Computed values

Compound & Space group & System & Theory & Remark & Result \\
\hline
β-Ga2O3 & C2/m & Vac(Ga) center, ground-state configuration in each charge state & DD-r2SCAN & not checked against measurements & lowest principal value of the force dipole tensor at defect charge q = -3, Fermi level at the top of the valence band (positive when it dilates the crystal) -4.8 eV; second-largest principal value of the elastic dipole tensor Pij at q = -3 with the Fermi level at the valence band edge (positive sign for expansion) 5.7 eV; largest eigenvalue of the defect force-dipole tensor at charge -3, with the Fermi level at the valence band edge (positive when the defect expands the lattice) 10.4 eV \\
GaAl7N8 & Cm & Ni(i) center, ordered alloy & DD-RSH-CAM & a lower state may be missing; this method missed its lab check on levels & 0–0 transition energy for hole capture starting from charge state +1 3.16 eV; structural relaxation energy after a defect of charge +1 captures a hole 1.18 eV; emission peak energy for radiative hole capture in charge state +1 1.98 eV; emission bandwidth at 300 K for hole capture by a center of charge +1 0.73 eV \\
neutral Ni atom interacting with a neutral Ru atom in vacuum & - & lowest-energy electronic state found & scalar-relativistic r2SCAN & - & E_HOMO at R = 0.3 Å -4.47 eV; E_HOMO at R = 0.35 Å -4.19 eV; E_HOMO at R = 0.4 Å -4.79 eV; E_HOMO at R = 0.45 Å -4.79 eV; E_HOMO at R = 0.5 Å -4.16 eV; E_HOMO at R = 0.6 Å -4.59 eV \\
initially bare monoclinic HfO2 (-111) surface after exchanging 1.5 O nm⁻² for 2 F apiece & - & removal of one surface atom as HfF4(g), 1.31 nm² supercell & RPBE//r2SCAN+rVV10 & not checked against measurements; an upper bound & E_removal (easiest site found, any ligands from the surface) 4.45 eV \\
dissociation of adsorbed CH2CNH into adsorbed CH2CN and an adsorbed H atom on Si-terminated IrSi(011) (axes b < a < c) & - & - & optB88-vdW//rev-vdW-DF2 & not checked against measurements & surface reaction energy ΔE, each adsorbate in its own cell 0.36 eV \\
Al0.75Sc0.25N (wurtzite, compensated vacancies, cation sites 2.08% vacant, N sites 2.08% vacant) & - & no applied stress, one SQS realization with cell contents Al35Sc12N47 & HSE & this method missed its lab check & computed band gap (counting any defect levels) 2.4 eV \\
N* on Ir(111) with 7.8 pre-adsorbed CH* per nm² & - & supercell area of 1.03 nm² & RPBE//rev-vdW-DF2 & the same calculation in rev-vdW-DF2 missed its lab check on clean surfaces & E_f (vs. NH3(g), H2(g)) 1.58 eV; change in E_ads with respect to the pristine surface (positive = less strongly bound) 0.67 eV \\
β-Si3N4(10-10) with 4.5 NH2 and 4.5 NH per nm² & - & etch step (*N)3Si(NH2) + H2O(g) → (*N)3Si(OH) + NH3(g) (H2O replacing NH2), 1.32 nm² cell & r2SCAN+rVV10 & - & slab HOMO energy vs. vacuum before the reaction step -4.84 eV; vacuum-aligned LUMO level of the starting slab -0.72 eV; E_HOMO of the reacted slab (E_vac = 0, any gas product removed) -4.90 eV; bottom of the slab's unoccupied states relative to vacuum at the end of the step, with any evolved gas removed -0.82 eV \\
amorphous In-Ga-Zn oxide (In:Ga:Zn = 3:1:2) & - & O atom (bonded to 2 In and 1 Zn; to 2 In, 1 Ga and 1 Zn without the defect; 1.69 Å from the defect) at an O vacancy (charge +2; the missing O was bonded to 2 In and 2 Zn; nearest metals Zn at 1.9 Å, In at 2.2 Å, In at 2.3 Å, Zn at 2.5 Å and In at 3.6 Å) & HSE06 on r2SCAN geometries & such values missed their lab check; a learned potential made the glass & oxygen-17 quadrupolar coupling C_Q -1.93 MHz \\
single Al atom on free-standing ML 1T-SnS2 with a top-bottom S vacancy pair at the shortest possible separation & - & adatom binding site, substrate supercell of 46 atoms & HSE06+rVV10 on r2SCAN+rVV10 geometries & the spin state depends on the k-mesh & HOMO energy relative to the vacuum level on the atom's side -5.34 eV; E_LUMO − E_vac (atom side) -5.04 eV \\
a-InGaZnO4 (low density, 5.24 g/cc) & - & Ga atom (with a share of the trapped electrons; neighbours O at 1.88, 1.89 and 1.90 Å; nearest metal Ga at 2.57 Å; 1.6 Å from the defect) at an O vacancy (charge 0; the missing O was bonded to 2 Ga and 2 Zn; nearest metals Ga at 1.5 Å, Ga at 1.6 Å, Zn at 2.5 Å, Zn at 3.3 Å and Zn at 3.6 Å) & LAK on r2SCAN geometries & such values missed their lab check; a learned potential made the glass & ⁷¹Ga NMR quadrupolar coupling parameter C_Q 15.9 MHz; quadrupolar asymmetry parameter ηQ 0.33 \\
an adatom of Br on free-standing monolayer h-BN & - & - & rev-vdW-DF2 & not checked against measurements & binding energy of the free neutral atom to the sheet (positive if bound) 0.57 eV \\